First-principles data

Q: What does DD-PBE0 on HSE06 geometries give for Sn on P's site in zinc-blende GaP (F-43m) (charge +1, spin 1, about C3v symmetry, nucleus: Sn with 4 Ga at 2.53 to 2.65 Å, part of the defect and with the most spin) (remark: the ground state is unsure; the isotropic part lacks core polarization)?
A: The a_iso(¹¹⁹Sn) is 228 MHz and the axial component b of the tin-119 hyperfine tensor (A∥ = A_iso + 2b) is 145 MHz.

Q: What does DD-PBE0 on HSE06 geometries give for the F-N pair (F(O)–N(O)) in rutile SnO₂ (charge +1, spin 1/2, about C2v symmetry, nucleus: Sn with 4 O at 2.01 to 2.05 Å, 1 N at 2.09 Å and 1 F at 2.24 Å, 2.09 Å from the atom with the most spin, mean of 2 alike) (remark: the isotropic part lacks core polarization)?
A: The a_iso(¹¹⁹Sn) is 425 MHz and the axial component b of the tin-119 hyperfine tensor (A∥ = A_iso + 2b) is 10.0 MHz.